We ran PBE on Lu2 Nb1 O8 Ta1 (I-4m2) and found that its energy of mixing from LuNbO4 and LuTaO4 in the I41/amd structure is 0.045 meV/atom.